Fe3Mg2GeSi2N8 (P1)
functional: r²SCAN
V/N: 11.0 Å³/atom

SnAl2ZnSb4(001) (I-42m)
functional: r²SCAN
γ_surf: 0.70 J m-2

InZnSbTe(010) (Pca2_1)
functional: r²SCAN
VBM depth below vacuum: 5.09 eV

GaSe3 (P-1), temperature: 900, bands: hse06, carriers: holes, doping: 19
functional: phonons at Γ and the response to a field (r2SCAN+rVV10)
zero-frequency dielectric constant ε(0) given to AMSET: 8.5
effective polar phonon frequency in energy units: 20 meV